Compound  Case  Functional  Remark  Result
reaction of SiBr₄ with Si₂H₆ to form SiH₃SiBr₃ and SiH₃Br in the gas phase  -  PW6B95-D3(BJ)//ωB97X-D3(BJ)  not checked against measurements  Δ‡H at 298 K (singlet PES, referenced to separated reactants) 227.9 kJ mol⁻¹
isolated system of one neutral lithium atom and one neutral hafnium atom  zero of energy at infinitely separated atoms, lowest electronic state obtained  scalar-relativistic PBE0  not checked against measurements  pair potential V(r) at r = 0.125 Å 9116.6 eV; pair potential V(r) at r = 0.15 Å 6517.4 eV; pair potential V(r) at r = 0.2 Å 3608.3 eV; pair potential V(r) at r = 0.25 Å 2180.0 eV; pair potential V(r) at r = 0.3 Å 1415.5 eV; pair potential V(r) at r = 0.35 Å 966.2 eV